DFT (r2SCAN) predicts that cubic PtCuSb (F-43m) has a net magnetic moment μ of 0.00 Bohr magnetons per atom.
r2SCAN+rVV10 predicts that cubic ScPdAs (F-43m) has a computed E$_g$ (direct) of 0.94 eV.
DFT (r2SCAN) predicts that post-titanite CaGe$_2$O$_5$ has an electron effective mass of 0.34 m_e.
DFT (r2SCAN) gives tetragonal LaZnIn$_3$ (I4mm) a maximum zone-center phonon frequency without the nonanalytic correction of 215 cm-1, a lowest optical phonon frequency of 12 cm-1 and a ν(La) for oscillation in unison with its own images of 71 cm-1.